DFT results

[harmonic transition-state theory on optB88-vdW//rev-vdW-DF2] reaction RuO(PhEt)* → RuO* + PhEt* on Ru(10-11), PhEt: ethylbenzene (remark: the same calculation in rev-vdW-DF2 missed its lab check on barriers): log10 of the forward rate constant in s⁻¹ at 200 °C = 11.1, log10 of the forward rate constant in s⁻¹ at 300 °C = 11.4, log10 of the forward rate constant in s⁻¹ at 400 °C = 11.6, log10 k_b (s⁻¹ per site, unit coverages) at 300 °C = 8.8
[harmonic transition-state theory on r²SCAN+rVV10//rev-vdW-DF2] surface reaction CH3C(CH)CH2_ads → CH3C(CH)CH_ads + H_ads on single-crystal Mo(321) (remark: the same calculation in rev-vdW-DF2 missed its lab check on barriers): log10 of the forward rate constant in s⁻¹ at 200 °C = 9.0, log10 of the forward rate constant in s⁻¹ at 300 °C = 9.7, log10 of the forward rate constant in s⁻¹ at 400 °C = 10.2, log10 k_b (s⁻¹ per site, unit coverages) at 300 °C = 1.7